Calculated properties

When Cl on Te's site next to a vacancy of Cd in zinc-blende CdTe (F-43m) (in its lowest form at each charge) is calculated with DD-r2SCAN (remark: not checked against measurements), the charge-state transition level (+/-) referenced to the VBM is 0.33 eV, the pressure derivative of the (+1/-1) level position above the valence-band maximum is -73 meV/GPa and the linear pressure coefficient of E_CBM − ε(+1/-1) is 157 meV/GPa.

We ran HSE06 on C on Si's site next to interstitial Li in α-quartz SiO2 (P3221) (in its lowest form at each charge) (remark: the supercell may bias an open shell's anisotropy; not checked against measurements) and found that its (+1/0) charge transition level above the VBM at -1.5% hydrostatic volume change is 5.599 eV, its (+1/0) charge transition level above the VBM at +1.5% hydrostatic volume change is 5.395 eV, its defect level E(+1/0) − Ev, (001) biaxial strain of -2% is 5.767 eV, its defect level E(+1/0) − Ev, (001) biaxial strain of +2% is 5.204 eV, its CTL (+1/0) from the valence band edge at -1% strain, [100] uniaxial loading, most favourable orientation is 5.552 eV and its CTL (+1/0) from the valence band edge at +1% strain, [100] uniaxial loading, most favourable orientation is 5.405 eV.

When a substrate-free TiO₂ film (tetragonal rutile, P42/mnm) with (110) orientation and 6 layers of cations (2×1, no adsorbates, 2 Al_Ti + 1 V_O / 38 Å², dopants mid-film) is calculated with r2SCAN on r2SCAN+rVV10 geometries (remark: not checked against measurements), the solution energy (taking up corundum and giving off rutile TiO2) is 0.934 eV per Al and the magnitude of the dopant-induced change in the vacuum potential step across the slab is 0.34 eV.

We ran TASK on near-interface Zn_Hf in an a-HfO₂/a-InGa₃Zn₂O₈ stack (6-coordinated site (all O) in amorphous HfO₂, 2.5 Å away from interface 2) (remark: one site in one model; a metastable level in HSE06; includes a wider rearrangement of the stack; involves a charge at which the stack's own anions bond to each other; not converged with the cell's size; the same calculation in HSE06 missed its lab check) and found that its Fermi level above the amorphous InGa₃Zn₂O₈ VBM at which charge states 0 and -1 have equal formation energy is 1.16 eV.

When the reaction OMe* → H2C=O* + H* (ligand's decomposition on a metal; following MeOH → OMe* + H) on bare Pt(111) surface (periodic surface cell, 1.07 nm²) is calculated with r2SCAN+rVV10 (remark: its electronic state is in doubt), the zero-point energy correction to the activation energy is -0.18 eV and the ZPE contribution to the reaction energy ΔE is -0.17 eV.

When the CF₂CCHC(CF₂)O* → CFCCHC(CF₂)O* + F* step on the (101) face of Al/Cu-terminated θ-CuAl₂ is calculated with rev-vdW-DF2 (remark: not checked against measurements; the surface itself rearranges), the surface reaction energy ΔE, each adsorbate in its own cell is -1.52 eV.

When the complex formed by Al incorporated on the Sc sublattice and N incorporated on the O sublattice (Al_Sc–N_O) in bixbyite scandium oxide (charge +4, C1 symmetry, atom: the defect's Al, with 3 O, 1 N and 2 Sc as neighbours) is calculated with r2SCAN, the on-site force constant along the stiffest axis (all other atoms fixed) is 38.8 eV/Å², the second-largest eigenvalue of the single-atom Hessian (all other atoms frozen) is 31.4 eV/Å² and the minimum principal value of the onsite force-constant tensor Φii (all other atoms clamped) is 19.4 eV/Å².

When the complex formed by Mo incorporated on the In sublattice and a native O interstitial (Mo_In–Oᵢ) in bixbyite indium oxide (Ia3̄, #206) (charge 0, spin 1/2, on the In site with 6 O at a mean 2.19 Å, about C1 symmetry, nucleus: In with 6 O at 2.13 to 2.31 Å, 3.31 Å from the atom with the most spin) is calculated with r2SCAN on HSE06 geometries (remark: the isotropic part lacks core polarization), the indium-115 isotropic HFC constant is 250 MHz and the ¹¹⁵In dipolar hyperfine coupling T (A∥ = A_iso + 2T) is 4.68 MHz.

When a surface Zn atom (bonded to 3 O, and to N of the adsorbate; 1.1 Å below the adsorbate-free surface's top heavy atom; one of 2 alike) beside intact adsorbed Hf(NMe2)4 on hydroxylated (0001) surface of wurtzite ZnO with 5.6 bridging OH groups per nm² (θ = 0.92 nm⁻²) is calculated with PBEsol ΔSCF on r2SCAN+rVV10 geometries (remark: its lab check passed, but had no case like this; the slab has an unscreened polarization field; the slab's own field lowers the top's lines by roughly 0.2 eV against the substrate's; a bond of the surface opens), the XPS chemical shift of Zn 2p3/2 from the substrate component is 0.01 eV.

We ran r2SCAN on an O atom (bonded to 3 Ga; 2.96 Å from the defect) at an O vacancy with one H 4.1 Å away (charge +1; as H on metal; the missing O was bonded to 3 Ga; the metals nearest to the vacant site are Ga at 2.2 Å, Ga at 2.6 Å, Ga at 2.9 Å, Ga at 3.1 Å and Ga at 3.1 Å) in amorphous ternary oxide containing indium and gallium in a mole ratio of 1 to 5 (remark: not checked against measurements; a learned potential made the glass; without the cell's charged background, about 0.2 eV higher per unit of positive charge; with the core hole its sign may differ) and found that its O 1s binding energy shift without final-state effects, relative to the O average in the defect-free film is 0.26 eV and its initial-state chemical shift of the O 1s XPS binding energy from the same atom's defect-free value is 0.15 eV.

When the reaction Al(CH3CH(CH2)CH3)3* → Al(CH3CH(CH2)CH3)2* + CH3CH(CH2)CH3* on Al/Sc-terminated Al3Sc(111) precovered with 2.5 (Cp) per nm² (cell cross-section 2.03 nm^2) is calculated with harmonic transition-state theory on r2SCAN+rVV10//rev-vdW-DF2 (remark: the same calculation in rev-vdW-DF2 missed its lab check on clean surfaces' barriers; the surface itself rearranges; may be too fast, as any rise to the separated fragments isn't counted), the base-10 logarithm of the forward reaction rate constant in s⁻¹ at 200 °C is 1.5, the base-10 logarithm of the forward reaction rate constant in s⁻¹ at 300 °C is 3.2 and the base-10 logarithm of the forward reaction rate constant in s⁻¹ at 400 °C is 4.3.

We ran r2SCAN on an O atom (bonded to 3 Al at 1.81 to 1.84 Å; 4.4 Å into the amorphous Al2O3 from the electrode's outer plane) in a stack of amorphous Al2O3 between Pt(111) electrodes (remark: one small model of the interface) and found that its ground-state net Bader charge on the oxygen atom is -1.73 e and its electron gain on the core-hole atom in bands within about 1 eV of the Fermi level is 0.00.

When the reaction CH3OH* → CH3O* + H* on Mo(110) precovered with 8.9 Cl per nm² (1.12 nm² cell) is calculated with RPBE//rev-vdW-DF2 (remark: it binds differently on the clean surface), the coverage-induced shift of the transition-state energy from its clean-surface value, both relative to the gas phase is 1.55 eV.

When gaseous Nb(SiMe3)F4 (name: tetrafluoro(trimethylsilyl)niobium) is calculated with G0W0@ωB97X-D3(BJ)//ωB97X-D3(BJ) (remark: not checked against measurements), the negative of the energy of occupied level 19 relative to vacuum, counted from the highest, degenerate levels grouped is 22.4 eV, the negative of the energy of occupied level 20 relative to vacuum, counted from the highest, degenerate levels grouped is 23.3 eV, the negative of the energy of occupied level 21 relative to vacuum, counted from the highest, degenerate levels grouped is 35.2 eV and the negative of the energy of occupied level 22 relative to vacuum, counted from the highest, degenerate levels grouped is 36.2 eV.

We ran r2SCAN with HSE06 band edges on K incorporated on the Si sublattice (K_Si) in zircon (ZrSiO₄) (under the most favourable growth conditions for the dopant, Δμ_K = -2.85 eV and Δμ_Si = -7.11 eV relative to the elemental phases) (remark: not converged with the cell's size; not checked against measurements) and found that its defect formation energy E^f for a mid-gap Fermi level is 6.73 eV.

We ran harmonic transition-state theory on rev-vdW-DF2 on the reaction AlH3(N(CH3)3)* → AlH3* + N(CH3)3* on Ir(111) precovered with 1.9 hfac per nm² (1.61 nm² cell, hfac: hexafluoroacetylacetonate) (remark: this method missed its lab check on clean surfaces' barriers; the barrier may be too high, as the path starts above the reactants' lowest state; only an estimate, as no saddle converged; may be too fast, as any rise to the separated fragments isn't counted; further bonds break past the saddle) and found that its base-10 logarithm of the reaction probability per incident gas molecule at 300 °C, if not blocked by the layer is 0.0.

We ran r2SCAN+rVV10 on SiH₂Cl₂ adsorbed on fluorinated α-Al₂O₃(0001) with 5.1 terminal F and 5.1 bridging F per nm² (coverage 0.73 per nm², reacted: split into SiH2Cl (on F) and Cl (on Al), 1 Si-Cl bond opened) (remark: not checked against measurements; other products may be lower) and found that its energy change on reactive adsorption of the gas-phase molecule (negative if exothermic) is -1.02 eV.

We ran r2SCAN with half a core hole on an O atom (of a hydroxyl; neighbours In at 2.24 Å (which has 6 O), In at 2.27 Å (6 O), In at 2.33 Å (6 O); H at 1.007 Å; 1.01 Å from the defect) at interstitial H (charge +1; as a hydroxyl; nearest metals Zn at 2.2 Å, In at 2.5 Å, In at 2.5 Å, Zn at 2.7 Å and In at 2.8 Å) in amorphous In-Zn oxide (In:Zn = 5:1) (1 eV broadening, energy scale calibrated to ZnO's measured peak) (remark: such values missed their lab check; a learned potential made the glass) and found that its O K-edge absorption threshold (taken at a cross-section of 0.25 Mb) is 533.10 eV, its spectral centroid Ec of the oxygen K-edge absorption in the range 528 to 548 eV is 539.56 eV, its oxygen K-edge absorption peak energy (1st of 3 peaks) is 535.1 eV, its energy of the 2nd of 3 maxima in the oxygen K-edge X-ray absorption spectrum is 537.6 eV and its O K-edge absorption peak energy (3rd of 3 peaks) is 540.3 eV.

We ran r2SCAN on Sn at the Σ5 (210)[001] symmetric tilt grain boundary in bcc W (1.11 solute atoms per nm²) (remark: this method missed its lab check) and found that its most negative segregation energy among the sites, from the most stable site in bulk W (negative = attractive) is -1.30 eV.

We ran r2SCAN molecular dynamics on the recoil ejection of H from the surface of Si(110), with one H on each top Si atom, then modified (added HF: 2.4 per nm²) (kick along the outward normal to the H atom, which has 1 H-Si bond to the surface and lies 0.70 Å below the highest atom, 1.25 nm² cell at 0 K) (remark: this method missed its lab check on differences between elements' cohesive energies) and found that its recoil energy at the ejection threshold is 3.79 eV and its ratio of threshold recoil energy to frozen-atom removal energy is 1.04.

We ran DD-r2SCAN on the complex formed by Sr incorporated on the Hf sublattice and Ta incorporated on the Hf sublattice (Sr_Hf–Ta_Hf) in ordered Hf₀.₅Zr₀.₅O₂ (Pc, #7) (ordered alloy, ground-state structure in each charge state) (remark: the supercell may bias an open shell's anisotropy; not checked against measurements) and found that its lowest principal value of the defect elastic dipole, q = -2, Fermi energy at the valence-band maximum (expansion positive) is 12.7 eV, its middle eigenvalue of the elastic dipole tensor, charge state -2, EF at the valence band maximum (positive for lattice expansion) is 20.7 eV and its largest principal value of the elastic dipole tensor in charge state -2 with the Fermi level at the VBM (positive for lattice expansion) is 25.3 eV.

We ran HSE06 on r2SCAN geometries on an O atom (bonded to 1 In and 2 Ga; 3.35 Å from the defect) at an O vacancy holding one H (charge +1; as H on metal; the missing O was bonded to 3 Ga; nearest metals Ga at 1.7 Å, Ga at 1.9 Å, Ga at 2.4 Å, Ga at 3.6 Å and Ga at 3.8 Å) in amorphous InGaZnO_x (In/Ga/Zn molar ratio 1/4/1) (remark: such values missed their lab check; a learned potential made the glass) and found that its C_Q (e²qQ/h) of ¹⁷O is 4.51 MHz.

When Hf₀.₅Zr₀.₅O₂:Ba (Pca2₁, 3.12% cation-site substitution, 1.56% of O sites vacant for charge balance) (εxx = εyy = -1% referred to the polar phase's (001) plane, this phase's own lowest-energy orientation, one SQS realization, Zr₁₆Hf₁₅BaO₆₃) is calculated with r2SCAN+rVV10, the CN_eff(O) is 3.3 and the mean bond distance of O to its bonded neighbours is 2.129 Å.

We ran rev-vdW-DF2 on SiH₃SiHSiH₃ on Si-terminated tetragonal WSi₂(112) with 6.4 preadsorbed Br atoms per nm² (cell cross-section 1.24 nm^2) (remark: the surface itself rearranges; the layer rearranges into a higher form than its reference, and a lower one may exist; the layer has a lower arrangement that the search missed) and found that its minimum Si-Si bond length between adsorbate and surface is 2.38 Å, its max. Si-H bond length (adsorbate) is 1.51 Å and its d(Si–Si) in the adsorbate is 2.36 Å.

We ran LDA on cubic zinc-blende GaN with 4.17% of the cations substituted by Li and 8.33% by Hf (fully relaxed Ga₄₂Hf₄Li₂N₄₈ supercell, one special quasi-random structure) (remark: not checked against measurements) and found that its energy relative to the wurtzite phase is 45.5 meV per formula unit.

When an O atom (bonded to 2 Ga and 1 Zn; 2.86 Å from the defect) at an O vacancy with one H 2.1 Å away (charge -1; as H on metal; the missing O was bonded to 3 Ga; the metals nearest to the vacant site are Ga at 1.5 Å, Ga at 1.6 Å, Ga at 2.1 Å, Ga at 3.2 Å and Zn at 3.3 Å) in amorphous ternary oxide containing gallium and zinc in a mole ratio of 5 to 1 is calculated with LAK on r2SCAN geometries (remark: such values missed their lab check; a learned potential made the glass; metals trap two of the electrons), the C_Q (e²qQ/h) of ¹⁷O is 5.70 MHz.

When the reaction Se-Se + HCl → Se-Cl + H-Se of one molecule with one Se-Se bond in a-As₂Se₃ (at one typical 2.33 Å bond, attacked Se bonded to 1 Se and 1 As, leaving Se bonded to 1 Se and 1 As at 108° to the bond) is calculated with PBE0-D3(BJ) on r2SCAN+rVV10 geometries (remark: barely checked against measurements; a learned potential made the glass; probably about 0.2 eV too low, to judge by coupled cluster on molecules; the highest of 2 saddles; a higher saddle may lie on the way), the ΔE‡ (relative to the separated gas molecule and glass) is 1.10 eV and the activation energy Ea from the lowest-energy pre-reaction state at the bond is 1.48 eV.

We ran DD-r2SCAN on Si on Hf's site next to W on Hf's site in monoclinic HfO2 (P21/c) (net spin 0 μB at charge +2 and 1 μB at charge +1) (remark: the host also self-traps holes; such values missed their lab check) and found that its 0 K emission peak width (FWHM) for capture of a VBM hole by the +1 charge state is 0.54 eV.

When the acid dissociation [Pd(C₂O₄)(H₂O)₂] ⇌ [Pd(C₂O₄)(OH)(H₂O)]⁻ + H⁺ in water (ligand, in any protonation state: oxalate) is calculated with PBE0-D3(BJ)/SMD//B3LYP-D4 with no outer waters and a literature proton hydration energy (remark: the same calculation in ωB97M-V/SMD missed its lab check; the method's mean absolute error on like measurements is 4.1 log units), the acid dissociation exponent at 25 °C is 6.6.

We ran G0W0@ωB97X-D3(BJ)//ωB97X-D3(BJ) on gaseous MoBr(CO) (name: bromo(carbonyl)molybdenum) (remark: not checked against measurements) and found that its negative of the energy of occupied level 1 relative to vacuum, counted from the highest, degenerate levels grouped is 8.6 eV, its negative of the energy of occupied level 2 relative to vacuum, counted from the highest, degenerate levels grouped is 8.8 eV, its negative of the energy of occupied level 3 relative to vacuum, counted from the highest, degenerate levels grouped is 9.4 eV, its negative of the energy of occupied level 4 relative to vacuum, counted from the highest, degenerate levels grouped is 10.1 eV, its negative of the energy of occupied level 5 relative to vacuum, counted from the highest, degenerate levels grouped is 10.8 eV and its negative of the energy of occupied level 6 relative to vacuum, counted from the highest, degenerate levels grouped is 10.9 eV.

When AlN (wurtzite), Sr content 25% and Zr content 25% of cation sites (fully relaxed Al₂₄Sr₁₂Zr₁₂N₄₈ supercell, one special quasi-random structure) is calculated with HSE06 on r2SCAN+rVV10 geometries (remark: this method missed its lab check), the theoretical E_gap (counting any defect levels) is 2.31 eV.

We ran RPBE//rev-vdW-DF2 on the reaction Ru(Me-amd)2(CO)2* → Ru(CH3NC(CH3)NCH2)(Me-amd)(CO)2* + H* on Ru(10-15) precovered with 1.8 Me-amd per nm² (1.69 nm² cell, Me-amd: N,N'-dimethylacetamidinate) and found that its energy of the activated complex relative to the reactant in the gas phase is 1.76 eV.